Computed values

transition-state theory on rev-vdW-DF2//r2SCAN+rVV10 gives the reaction MoCl5 → MoCl4* + Cl* at a full inhibitor layer of ethanol (bound by EtOH → C2H5O* + ½ H2; 4.2 per nm²) on bare Pt(111) (1.67 nm² cell, gas at 10 Pa) (remark: not checked against measurements; from a constrained structure, not a true saddle; the reference layer relaxed to a lower form; with estimated vibrations) a log10 of the rate constant from the adsorbed state in s⁻¹ at 400 °C of 10.4. transition-state theory on rev-vdW-DF2//r2SCAN+rVV10 predicts that the reaction Hf(NMe2)4 → HfC8H24N4(H)* (in which the surface's O-H bond parts, with what it took from the surface in brackets; Hf(NMe2)4 = tetrakis(dimethylamido)hafnium) at a full inhibitor layer of methoxytrimethylsilane (bound by SiMe3(OMe) + H* → SiC3H9* + CH4O; 2.5 per nm²), less one molecule per cell, on amorphous HfO2 surface bearing 6.7 OH groups per nm² (in-plane cell area 1.19 nm², pressure of the gas 10 Pa) (remark: not checked against measurements; from a constrained structure, not a true saddle; one patch of a glass that a learned potential made; with estimated vibrations) has a log10 of the rate constant from the adsorbed state in s⁻¹ at 250 °C of 5.7. transition-state theory on optB88-vdW//r2SCAN+rVV10 gives the reaction O-H* + Ru(EtCp)(NC4H4) → O-Ru(NC4H4)* + EtCpH (Ru(EtCp)(NC4H4) = (ethylcyclopentadienyl)(pyrrolyl)ruthenium) on amorphous WO3 with 4.1 OH/nm² (model of the native oxide on W) (in-plane cell area 1.46 nm², pressure of the gas 10 Pa) (remark: r2SCAN+rVV10 missed its lab check on sticking probabilities; a lower path may exist; one patch of a glass that a learned potential made; with estimated vibrations) a log10 of the rate constant from the adsorbed state in s⁻¹ at 250 °C of -0.7. transition-state theory on HSE06-D3(BJ)//r2SCAN+rVV10 gives the reaction MoCl5 → MoCl4* + Cl* at a full inhibitor layer of butylsilane (bound by SiH3(nBu) + H* → SiC4H11* + H2; 2.7 per nm²), less one molecule per cell, on amorphous Al2O3 surface bearing 7.2 OH groups per nm² (in-plane cell area 1.11 nm², pressure of the gas 10 Pa) (remark: not checked against measurements; from a constrained structure, not a true saddle; one patch of a glass that a learned potential made; the constraint may raise the top; the slab has a lower form; with estimated vibrations) a log10 of the rate constant from the adsorbed state in s⁻¹ at 400 °C of 8.1. transition-state theory on HSE06-D3(BJ)//r2SCAN+rVV10 predicts that the reaction [C6H5O]* + MoO2Cl2 → Cl* + [C6H5O]MoO2Cl at a full inhibitor layer of phenol (bound by phenol → C6H5O* + H*; 1.7 per nm²) on amorphous Si3N4 with 4.3 NH2 and 4.3 NH per nm² (1.16 nm² cell, gas at 10 Pa) (remark: not checked against measurements; its edge-sharing tetrahedra may be unusually reactive; one patch of a glass that a learned potential made; the slab has a lower form; with estimated vibrations) has a log10 of the rate constant from the adsorbed state in s⁻¹ at 400 °C of -2.3. transition-state theory on rev-vdW-DF2//r2SCAN+rVV10 gives the reaction [C4H9S]* + Ta(NMe2)5 → NMe2* + [C4H9S]Ta(NMe2)4 (Ta(NMe2)5 = pentakis(dimethylamido)tantalum) at a full inhibitor layer of butanethiol (bound by BuSH → C4H9S* + ½ H2; 5.7 per nm²) on bare Ru(0001) (1.57 nm² cell, gas at 10 Pa) (remark: not checked against measurements; a surface atom is drawn up, over an unknown barrier; an inhibitor lifts off the surface, over an unknown barrier; from a constrained structure, not a true saddle; with estimated vibrations) a log10 of the rate constant from the adsorbed state in s⁻¹ at 250 °C of -71.5. transition-state theory on optB88-vdW//r2SCAN+rVV10 predicts that the reaction [C4H9S]* + Mo(PhEt)2 → [C4H9S]Mo(PhEt)* + PhEt (Mo(PhEt)2 = bis(ethylbenzene)molybdenum) at a full inhibitor layer of butanethiol (bound by BuSH → C4H9S* + ½ H2; 5.9 per nm²), less one molecule per cell, on clean (110) surface of molybdenum (in-plane cell area 1.54 nm², pressure of the gas 10 Pa) (remark: not checked against measurements; from a constrained structure, not a true saddle; its electronic state is in doubt; with estimated vibrations) has a log10 of the rate constant from the adsorbed state in s⁻¹ at 250 °C of -36.8. transition-state theory on rev-vdW-DF2//r2SCAN+rVV10 gives the reaction MoO2Cl2 → MoO2Cl* + Cl* at a full inhibitor layer of aniline (bound by aniline → C6H6N* + ½ H2; 2.0 per nm²), less one molecule per cell, on clean (0001) surface of cobalt (in-plane cell area 1.47 nm², pressure of the gas 10 Pa) (remark: not checked against measurements; from a constrained structure, not a true saddle; with estimated vibrations) a log10 of the rate constant from the adsorbed state in s⁻¹ at 400 °C of 10.6.